According to r2SCAN+rVV10 on rev-vdW-DF2 geometries, an ordered monolayer of the silanetriol C11H26O3Si (O-H* + R-Si(OH)3 → O-Si(OH)2R* + H2O, R = undecyl) on (0001) face of 4H-SiC fully covered with OH, one on each surface Si atom (remark: this kind of calculation missed its lab check; on the hexagonally stacked one of this polytype's two terraces; the silanes aren't cross-linked) has a packing density with the lowest energy per molecule among 3.49, 4.07 and 4.88 of 4.07 molecules/nm².

According to RPBE on r2SCAN geometries, Ca_Cu in copper dialuminide (#140) (rich limits set by the pure elements or spontaneous vacancies, ignoring other compounds) (remark: not checked against measurements) has a solution energy of Ca under Cu-rich conditions, relative to bulk Ca of 2.76 eV and a solution energy of Ca under Al-rich conditions, relative to bulk Ca of 2.30 eV.

At the r2SCAN with HSE06 band edges level, Ru on In's site in InAlP2 (P-4m2) (remark: a charge may not be stable) shows a minimum stable charge state of -2 e.

According to r²SCAN, the N_O–Si_Hf center in zircon-type hafnium silicate (charge +3) has a net Bader charge of one silicon atom located 1.4 Å from the centre of the defect of 3.17 e, a net Bader charge of one oxygen atom located 1.9 Å from the centre of the defect of -1.03 e, a net Bader charge of one oxygen atom located 2.1 Å from the centre of the defect of -1.05 e, a net Bader charge of one oxygen atom located 2.2 Å from the centre of the defect of -1.58 e, a net Bader charge of one oxygen atom located 2.3 Å from the centre of the defect of -1.59 e and a net Bader charge of one oxygen atom located 2.6 Å from the centre of the defect of -1.47 e.